Simulation summary

HgCdNb₂O₇ (space group Ima2, no. 46) | r2SCAN | mass density 7.08 g cm⁻³ | decomposition energy ΔE_d (compound minus competing phases) 22 meV per atom | E_coh per atom 5.30 eV per atom
GdIn17Ga18As36 (space group P-4m2) | r2SCAN+rVV10 | volume per atom 25.4 A^3/atom
Ca₂GaSbO₆ (space group R-3, no. 148) | r2SCAN+rVV10 | mass density 5.35 g cm⁻³ | decomposition energy ΔE_d (compound minus competing phases) 22 meV per atom | E_coh per atom 5.27 eV per atom
Tl₂Ba₃O₆ (space group I4/mmm, no. 139) | r2SCAN | volume per atom 18.4 A^3/atom
Li2AgAs (space group Pnma) | r2SCAN+rVV10 | computed energy band gap 0.45 eV
Hg₂(S₂)(SO₄) (space group P2₁/m, no. 11) | r2SCAN+rVV10 | shear modulus μ 20 GPa | Young's modulus (Y) 54 GPa
NdPaO₄ (space group I4₁/amd, no. 141) | r2SCAN, harmonic | r2SCAN wavenumber of the lowest Γ-point optical phonon (negative when imaginary) 95 cm^-1 | maximum Γ-point phonon frequency ω_max (r²SCAN, no non-analytic term correction) 638 cm^-1 | ω_min at cell-doubling q-points (r2SCAN, negative if imaginary) 66 cm^-1 | largest imaginary phonon frequency (r2SCAN, given as negative, 0 if none) 0 cm^-1 | maximum phonon frequency (r2SCAN) 638 cm^-1 | ⟨ω_ph⟩ (r2SCAN) 315 cm^-1
FeCo₂Ge₄ (space group C2/m, no. 12) | r2SCAN | formation enthalpy 0.05 eV per atom
Cs₆Rb₈Si₄Te₃F₂₄ (space group R-3m, no. 166) | r2SCAN | compression modulus 16 GPa
manganese orthovanadate (space group P4₃32, no. 212), ion: Cu, by: interstitial, directions: 1 | a search for hops corrected in HSE06 (with a learned potential, which alone relaxed some or all structures) | copper interstitial migration energy along the most favorable pathway (HSE06) 1.56 eV
Yb2HfTa2C5 (space group R-3m) | r2SCAN | volume per atom 12.7 A^3/atom
Ni₂₀Pt₄Ge₂₂BAs (space group P1, no. 1) | r2SCAN | formation enthalpy -0.27 eV per atom